First-principles data

crystal & symmetry & case & method & remark & result \\
\hline
LaSc2In3 & P4/mmm & lattice fixed to that of LaY2In3 & PET-OMat-S (machine-learned potential) & without LO-TO splitting & highest optical phonon frequency at Γ 156 1/cm \\
Rb2SrCdAs2 & P-4m2 & - & PBEsol & - & ΔEf -0.6 eV/atom \\